Calculated properties

Q: What does DD-r2SCANH with spin-orbit coupling give for SrCdZnP2 in P2_1/m?
A: The lowest direct band-to-band transition energy minus band gap in DD-r2SCANH is 0.00 eV.

Task: estimate the DD-r2SCANH with spin-orbit coupling result for TlF in Pmmn.
Answer: lowest direct band-to-band transition energy minus band gap in DD-r2SCANH 1.26 eV

Q: What does DD-r2SCANH give for TiO2-II?
A: The lowest direct band-to-band transition energy minus band gap in DD-r2SCANH is 0.04 eV.

Q: What does DD-r2SCANH with spin-orbit coupling give for Ag2HgI4 in P-42m?
A: The lowest direct band-to-band transition energy minus band gap in DD-r2SCANH is 0.00 eV.

Q: What does DD-r2SCANH with spin-orbit coupling give for BaZnTe2O7 in Ama2?
A: The lowest direct band-to-band transition energy minus band gap in DD-r2SCANH is 0.01 eV.

Task: estimate the DD-r2SCANH with spin-orbit coupling result for Ga3Te4Cl in Cm.
Answer: lowest direct band-to-band transition energy minus band gap in DD-r2SCANH 0.04 eV

Q: What does DD-r2SCANH with spin-orbit coupling give for ScGa3O6 in R3?
A: The lowest direct band-to-band transition energy minus band gap in DD-r2SCANH is 0.13 eV.

Q: What does DD-r2SCANH with spin-orbit coupling give for Rb2PdP2 in Cmcm?
A: The lowest direct band-to-band transition energy minus band gap in DD-r2SCANH is 0.18 eV.

Q: What does DD-r2SCANH with spin-orbit coupling give for PtHf2N2I4 in C2/m?
A: The lowest direct band-to-band transition energy minus band gap in DD-r2SCANH is 0.04 eV.

Task: estimate the DD-r2SCANH with spin-orbit coupling result for La2NI2Cl in Ibam.
Answer: lowest direct band-to-band transition energy minus band gap in DD-r2SCANH 0.00 eV

Q: What does DD-r2SCANH with spin-orbit coupling give for LaLuSe3 in Cmcm?
A: The lowest direct band-to-band transition energy minus band gap in DD-r2SCANH is 0.56 eV.

Q: What does DD-r2SCANH with spin-orbit coupling give for CsGaSe2-mC16?
A: The lowest direct band-to-band transition energy minus band gap in DD-r2SCANH is 0.09 eV.